1. In3AsSb2 (Imm2), (010) surface, 6.8 Å film: PBEsol average nearest-neighbour interatomic distance 2.711 Å, z_max − z_min of the slab's atomic positions 5.071 Å, shortest interatomic distance 2.651 Å
2. TaSiC2 (P63mc, No. 186), (10-10) face, 8.3 Å thick film: PBE average nearest-neighbour interatomic distance 1.918 Å, z_max − z_min of the slab's atomic positions 7.598 Å, shortest interatomic distance 1.802 Å
3. chalcopyrite CuInTe2, (1 1 0) face, 6.5 Å thick film: LDA average nearest-neighbour interatomic distance 2.537 Å, z_max − z_min of the slab's atomic positions 4.662 Å, shortest interatomic distance 2.460 Å
4. SrCa2F6 (Immm, No. 71), (1 1 0) face, 6.5 Å thick film: PBE average nearest-neighbour interatomic distance 2.379 Å, z_max − z_min of the slab's atomic positions 4.843 Å, shortest interatomic distance 2.332 Å
5. TiVCo2Si2 (P21/m, No. 11), (0 1 0) face, 7.2 Å thick film: LDA average nearest-neighbour interatomic distance 2.273 Å, z_max − z_min of the slab's atomic positions 5.747 Å, shortest interatomic distance 2.184 Å
6. vacancy-ordered double perovskite Rb2SnCl6 (Fm-3m), (111) surface, 11.7 Å film: r²SCAN average nearest-neighbour interatomic distance 2.682 Å, z_max − z_min of the slab's atomic positions 8.704 Å, shortest interatomic distance 2.438 Å
7. KNaI2 (R-3m, No. 166), (11-20) face, 4.7 Å thick film: PBEsol average nearest-neighbour interatomic distance 3.106 Å, z_max − z_min of the slab's atomic positions 2.534 Å, shortest interatomic distance 3.020 Å
8. SnPtSe4 (P2/c, No. 13), sheet, 2 layers thick: rev-vdW-DF2 average nearest-neighbour interatomic distance 2.560 Å, thickness excluding van der Waals radii 8.924 Å, mean interlayer spacing ⟨d⟩ 5.875 Å
9. HgCd2S2Se (P3m1, No. 156), (11-20) face, 8.4 Å thick film: PBEsol average nearest-neighbour interatomic distance 2.499 Å, z_max − z_min of the slab's atomic positions 7.113 Å, shortest interatomic distance 2.452 Å
10. Sb4S3Te3 (Cm, No. 8), sheet, 1 layer thick: PBE+D3(BJ) average nearest-neighbour interatomic distance 2.750 Å, thickness excluding van der Waals radii 7.486 Å, unit-cell parameter a 4.059 Å, lattice parameter b 6.984 Å
11. HfMoN2O2 (C2/m, No. 12), (0 0 1) face, 13.0 Å thick film: r²SCAN average nearest-neighbour interatomic distance 1.879 Å, z_max − z_min of the slab's atomic positions 13.22 Å, shortest interatomic distance 1.680 Å
12. fcc Cu, (1 1 1) face, 16.5 Å thick film: PBEsol average nearest-neighbour interatomic distance 2.511 Å, z_max − z_min of the slab's atomic positions 14.35 Å, shortest interatomic distance 2.507 Å
13. Al3PN2 (Cmc21), (110) surface, 5.0 Å film: PBE average nearest-neighbour interatomic distance 1.938 Å, z_max − z_min of the slab's atomic positions 4.642 Å, shortest interatomic distance 1.823 Å
14. NbSnS2Se2 (P2/m), sheet, 1 layer: PBE+D3(BJ) (remark: doubtful: the cell's symmetry or starting geometry may have kept it from a lower structure) average nearest-neighbour interatomic distance 2.538 Å
15. SnPb3O4 (I4mm, No. 107), sheet, 2 layers thick: rev-vdW-DF2 average nearest-neighbour interatomic distance 2.273 Å, thickness excluding van der Waals radii 7.594 Å, mean interlayer spacing ⟨d⟩ 5.129 Å
16. In4AlP2As3 (R3m, No. 160), (11-20) face, 6.4 Å thick film: PBE average nearest-neighbour interatomic distance 2.549 Å, z_max − z_min of the slab's atomic positions 4.938 Å, shortest interatomic distance 2.370 Å